First-principles data

formula; space group; system; functional; remark; result; measured
MoSTe; P-3m1; sheet, 3 layers; PBE+D3(BJ); doubtful; E_vac − E_VBM 3.7 eV; -
MgCdHg3S5; Imm2; (100) surface, 8.3 Å film; PBE+D3; -; E_vac − E_VBM 5.8 eV; -
tetragonal YInN2; P4/mmm, #123; -; r2SCAN+rVV10; -; mixing energy relative to YN and InN in the Fm-3m structure 41.31 meV per atom; -
trigonal WSiC2; P3m1, #156; neutral Va_W (site 1 of 2), biaxial ε∥ = -0.5%, (0001) plane in the ordered lattice's basis, cell size 32 atoms; PBEsol; -; "mean outward relaxation of the nearest neighbours around the defect -0.018 Å; greatest distance moved by any host atom 0.099 Å"; -
orthorhombic HFeSe2(010); Pnnm, #58; d_slab = 5.9 Å; PBE; doubtful; largest atomic spin magnetic moment 2.255 Bohr magnetons; -
cubic Cu5NiAl2; Pn-3m, #224; -; EAM (force field); -; "G_Hill 26.38 GPa; VRH Young's modulus 73.52 GPa; highest phonon frequency at q = 0 for the cell used in the calculation 300.2 1/cm; mixing energy relative to Cu3Al and Ni3Al in the Fm-3m structure 6.139 meV per atom"; -
CoNi2Si6; P-3m1; (10-10) surface, 6.6 Å film; PBE; -; "average nearest-neighbor distance 2.299 Å; z_max − z_min of the slab's atomic positions 5.417 Å; minimum distance between any two atoms 2.252 Å"; -
trigonal tellurium(0001); P3121, #152; d_slab = 6.0 Å; HSEsol; -; computed minimum direct band gap 1.133 eV; bulk Te (P3121): band gap = 0.32 eV (298 K)
trigonal ordered Cd0.5Hg0.5Te; P3m1, #156; -; MACE-MPA-0 (machine-learned potential); -; enthalpy of formation -0.3 eV atom⁻¹; -
LaY2LuO6; P3m1; neutral Lu interstitial, 30-atom cell; PBEsol; -; greatest distance moved by any host atom 0.362 Å; -
GaAl2AsSb2; Cm; neutral Sb vacancy, 30-atom cell, from the pure elements; PBE+D3; doubtful: it includes the strain energy of another functional's geometry; E_f 3.2 eV; -
trigonal ordered Si0.5Ge0.5; P3m1, #156; -; LDA; -; computed minimum direct band gap 0.529 eV; -
orthorhombic CoCuGe2(100); Pmn21, #31; d_slab = 7.1 Å; PET-OMat-S (machine-learned potential); -; specific surface energy 1.3 J/m^2; -
TiSnS3Se; P3m1; -; PBE+D3(BJ); -; "a-axis length 3.554 Å; c 11.53 Å"; -
β-tin monotelluride(001); -; d_slab = 15.7 Å; LDA; doubtful: it includes the strain energy of another functional's geometry; specific surface energy 0.3 J/m^2; -
tetragonal Cs2PbSnI6; P4/mmm, #123; -; r²SCAN; -; mh* (harmonic average over directions) 0.065 m_0; -
titania; -; (101) surface slab, about 10 Å thick, with selenium in place of the outermost oxygen; PBEsol; -; "average nearest-neighbor distance 1.934 Å; vertical height h between the lowest and highest atoms 10.50 Å; nearest-neighbour distance from a substitution site to the rest of the slab 2.399 Å"; -
rhombohedral LiPtF6; R-3, #148; neutral Li_i, 32-atom supercell; PBE; -; mean density of states in a window of roughly ±0.4 eV centred on EF 0.479 states/eV per atom; -
trigonal GeSi5(11-20); P3m1, #156; 3.9-Å-thick slab passivated with hydrogen; optB88-vdW; -; E_vac − E_VBM 5.3 eV; -
tetragonal CsRbAg2F6; I422, #97; -; MS2; -; mean density of states in a window of roughly ±0.4 eV centred on EF 0.248 states/eV per atom; -
InAl2PAs2; I-4m2; (100) surface, 6.1 Å film; HSE06@PBE; -; computed minimum direct band gap 1.260 eV; -
WMoO6; P4mm; N substituting for O (next to 1 W), 8.33% N; PBE; -; "total spin moment ms of the cell 1 Bohr magnetons; largest atomic spin magnetic moment 0.440 Bohr magnetons"; -
tetragonal WGeSi; I4mm, #107; Sb_Ge, sublattice concentration 1/9; PET-MAD-S 1.6 (machine-learned potential); -; ΔE_sub 1.7 eV; -
orthorhombic In3Ga2As4Sb(100); Imm2, #44; d_slab = 8.5 Å; PBEsol; -; specific surface energy 0.5 J/m^2; -